rubidium scandium chromium telluride (Rb3Sc2CrTe6) (C2/m, monoclinic) by r²SCAN+rVV10 shifted to the HSE06 gap → RI (λ = 589 nm, ⊥ ab plane) 2.91, refractive index at 589 nm for light polarized along b 3.50, refractive index n_a at 589 nm 3.51